r²SCAN run on wurtzite GaN (P6_3mc, #186), Nb at the Ga position, charge state +1, 1 unpaired electron finished: on-site IFC of Nb (softest axis) = 16.4 eV/Å², intermediate principal value of the onsite force-constant tensor Φ_ii of the niobium atom = 17.8 eV/Å², largest eigenvalue of the on-site force-constant matrix of Nb = 32.1 eV/Å²